Computed values

[HSE06 hybrid DFT] HZO (Pc, No. 7), antimony substitutional on hafnium (Sb_Hf), polar orthorhombic phase, Hf and Zr in alternate (001) planes, charge 0, spin 1/2, about C1 symmetry, nucleus: O with 1 Hf at 2.06 Å, 1 Sb at 2.08 Å and 1 Zr at 2.19 Å, 2.08 Å from the atom with the most spin (remark: this charge is never the stable one): isotropic ¹⁷O hyperfine constant A_iso = -38.7 MHz, anisotropic part b of the ¹⁷O hyperfine interaction (A∥ = a_iso + 2b) = -11.1 MHz, nuclear quadrupole coupling constant of ¹⁷O = -3.70 MHz, EFG asymmetry parameter η = 0.88, spin-up minus spin-down electron count in the atom's Voronoi cell = 0.067 electrons, site-projected net spin of s character (PAW sphere) = 0.005 electrons
[r2SCAN meta-GGA] amorphous Ga-Zn oxide (Ga:Zn = 5:1), O atom (bonded to 3 Ga; 3.21 Å from the defect) at an O vacancy with one H 2.2 Å away (charge -1; as H on metal; the missing O was bonded to 2 Ga and 1 Zn; the metals nearest to the vacant site are Ga at 1.4 Å, Ga at 1.6 Å, Zn at 2.4 Å, Ga at 2.7 Å and Zn at 3.1 Å) (remark: not checked against measurements; a learned potential made the glass; metals trap two of the electrons; without the cell's charged background, about 0.2 eV higher per unit of positive charge; with the core hole its sign may differ): initial-state O 1s core-level binding energy shift relative to the O average in the defect-free film = 0.01 eV, ΔE_B(O 1s, initial state) with respect to the same site in the defect-free cell = -0.29 eV
[RPBE//rev-vdW-DF2] the reaction SiH3CH3* → SiH2CH3* + H* on Ru/Si-terminated CsCl-type RuSi(110) precovered with 14.4 Si per nm², 0.97 nm² cell (remark: the surface itself rearranges): transition-state energy relative to the separately adsorbed products = 1.32 eV
[r2SCAN meta-GGA] rhombohedral lanthanum aluminate (R-3c, No. 167), vanadium substitutional on aluminum: V–O nearest-neighbour bond length for charge +2 = 1.87 Å, displacement of V from the lattice site in charge state +2 = 0.01 Å, V–O nearest-neighbour bond length for charge +1 = 1.88 Å, displacement of V from the lattice site in charge state +1 = 0.00 Å, V–O nearest-neighbour bond length for charge 0 = 1.97 Å, displacement of V from the lattice site in charge state 0 = 0.00 Å
[r²SCAN molecular dynamics] Cl-modified monolayer MoS2 (2.9 Cl/nm²), recoil ejection of Cl from the surface, Cl atom 4.29 Å below the topmost atom, with 2 Cl-Mo bonds to the surface, recoil along the outward surface normal, 1.40 nm² cell, 0 K (remark: not checked against measurements; it passes close to another atom; from the kinematics of one elastic head-on hit from behind, so not a sputtering threshold): minimum He ion energy needed to transfer the threshold recoil energy = 12.8 eV, minimum Ne ion energy needed to transfer the threshold recoil energy = 5.04 eV, minimum Ar ion energy needed to transfer the threshold recoil energy = 4.68 eV, minimum Kr ion energy needed to transfer the threshold recoil energy = 5.58 eV, minimum Xe ion energy needed to transfer the threshold recoil energy = 6.97 eV, minimum electron kinetic energy needed to reach the recoil threshold = 70.5 keV
[harmonic transition-state theory on rev-vdW-DF2] decomposition of MoO2Cl2* to MoOCl2* + O* over silicon-terminated Mo3Si(110) with preadsorbed hydrogen (14.8 atoms/nm²), supercell area of 1.35 nm² (remark: this method missed its lab check on clean surfaces' barriers; the layer rearranges into a higher form than its reference, and a lower one may exist; an adsorbed state may be short-lived; a lower path, on which other bonds change too, may exist; may be too fast, as any rise to the separated fragments isn't counted): log10 k_f(200 °C) in s⁻¹ = 3.2, log10 k_f(300 °C) in s⁻¹ = 5.0, log10 k_f(400 °C) in s⁻¹ = 6.2
[r2SCAN meta-GGA] amorphous oxide with a metal composition of In:Ga:Zn = 3:2:1, O atom (bonded to 2 In and 1 Ga; 2.99 Å from the defect) at an O vacancy (charge 0; the missing O was bonded to 2 In and 1 Ga; nearest metals In at 1.7 Å, In at 1.9 Å, Ga at 2.6 Å, Ga at 3.1 Å and Ga at 3.4 Å) (remark: such values missed their lab check; a learned potential made the glass): ¹⁷O quadrupole coupling C_Q (eQV_zz/h) = 4.83 MHz, EFG asymmetry parameter η = 0.56
[r²SCAN-D4//ωB97X-D3(BJ)] the gas-phase dissociative ionization e⁻ + WO2(OtBu)2 → WO(OtBu)2 + O⁺ + 2 e⁻ (remark: not checked against measurements): thermochemical onset at 0 K = 21.01 eV
[r²SCAN+rVV10] vacancy-compensated Zr-doped Al0.75Sc0.25N in the layered hexagonal phase, kept flat, with 6.25% Zr and 2.08% vacancies per cation site, lattice-matched in plane to wurtzite (0001), biaxially strained by -2%, one SQS supercell (Al32Sc12Zr3N48) (remark: the same calculation in HSE06 missed its lab check): calculated bandgap energy (counting any defect levels) = 2.00 eV
[r²SCAN+rVV10 on rev-vdW-DF2 geometries] clean iridium (111) surface, ordered monolayer of the carboxylic acid C13H23F3O2 (R-COOH → RCOO* + ½ H2, R = 12,12,12-trifluorododecyl), 3.14 molecules/nm², 1 per cell (remark: this kind of calculation missed its lab check; such changes were mostly too negative): work-function modification Δϕ due to the coating = -1.25 eV
[HSE06 hybrid DFT] 4H-silicon carbide (P63mc, No. 186), mercury substitutional on silicon (Hg_Si), 4H polytype, charge 0, spin 1, on the hexagonal site of Si, about Cs symmetry, nucleus: Si with 4 C at 1.84 to 1.88 Å, 1.84 Å from the atom with the most spin (remark: the isotropic part lacks core polarization): isotropic ²⁹Si hyperfine parameter A_iso = 11.5 MHz, axial spin-dipolar term b of the ²⁹Si A-tensor (A∥ = a_iso + 2b) = 0.16 MHz
[optB88-vdW//rev-vdW-DF2] Al(CH3)2 on the Al-terminated RuAl(100) surface with a precoverage of 2.5 EtCp per nm², supercell area of 1.61 nm² (remark: the same calculation in rev-vdW-DF2 missed its lab check on clean surfaces; the layer rearranges into a higher form than its reference, and a lower one may exist; an adsorbed state may be short-lived; the search may have missed a lower arrangement of the layer; the clean surface's cell may differ in width): adsorption energy relative to that on the clean surface (positive = destabilized) = 0.52 eV
[r2SCAN meta-GGA] amorphous oxide with a metal composition of In:Ga:Zn = 1:4:1, O atom (bonded to 2 Ga and 2 Zn; 2.69 Å from the defect) at an O vacancy holding one H (charge -1; as H on metal; the missing O was bonded to 1 In, 1 Ga and 2 Zn; nearest metals Zn at 1.9 Å, Zn at 2.0 Å, Ga at 2.2 Å, In at 2.2 Å and Ga at 3.4 Å) (remark: not checked against measurements; a learned potential made the glass; metals trap two of the electrons, and in HSE06 such forms are almost never as stable as charge +1; includes a lasting rearrangement of the glass; without the cell's charged background, about 0.2 eV higher per unit of positive charge; with the core hole its sign may differ): initial-state O 1s core-level binding energy shift relative to the O average in the defect-free film = 0.50 eV, ΔE_B(O 1s, initial state) with respect to the same site in the defect-free cell = 0.07 eV
[r²SCAN+rVV10 on rev-vdW-DF2 geometries] Si(110) with a full monolayer of atomic H in atop positions, ordered monolayer of the alkyne C8H6 (Si-H* + R-C≡CH → Si-CH=CHR*, R = phenyl), 3.19 molecules/nm², 2 per cell (remark: not checked against measurements): reaction energy per molecule relative to the uncoated surface and gas-phase molecules (negative = favorable) = -2.50 eV
[r2SCAN meta-GGA] Zn transport along the coincidence interface of Rh(111) with SiO2(0001) (α-quartz, O-terminated), surface cell ratio 13:4, misorientation 13.9°, ε1 = -1.5% and ε2 = -1.5% in SiO2 (remark: this method missed its lab check; an idealized interface): Zn–V pair migration energy along [-101] (Rh sites) = 2.17 eV, Zn–V pair migration energy along [1-21] (Rh sites) = 2.17 eV, migration energy of the Zn interstitial or interstitialcy along [-101] = 1.24 eV, migration energy of the Zn interstitial or interstitialcy along [1-21] = 1.24 eV
[harmonic transition-state theory on rev-vdW-DF2] MoCl4* + B* → MoCl3* + BCl* over Mo(321) at an B precoverage of 16.2 per nm², supercell area of 1.11 nm² (remark: this method missed its lab check on clean surfaces' barriers; a pose with a barely broken bond is lower; an adsorbed state may be short-lived; it may split as it lands; the search may have missed a lower arrangement of the layer; only an estimate, as no saddle converged; may be too fast, as any rise to the separated fragments isn't counted): log10 k_fwd (s⁻¹ per site, unit coverages) at 200 °C = 13.0, log10 k_fwd (s⁻¹ per site, unit coverages) at 300 °C = 13.1, log10 k_fwd (s⁻¹ per site, unit coverages) at 400 °C = 13.1